Computed values

wurtzite ZnO [P63mc], Na on Zn's site next to S on O's site, charge 0, spin 1/2, about C3v symmetry, nucleus: Zn with 4 O at 1.96 to 1.98 Å, 4.58 Å from the atom with the most spin, mean of 6 alike
functional: HSE06 hybrid DFT
remark: this charge is never the stable one
⁶⁷Zn electric quadrupole coupling e²qQ/h: 3.62 MHz
asymmetry parameter η: 0.57
integrated spin magnetization in the atom's Voronoi volume: 0.001 electrons
integrated d spin density inside the atomic PAW sphere: 0.002 electrons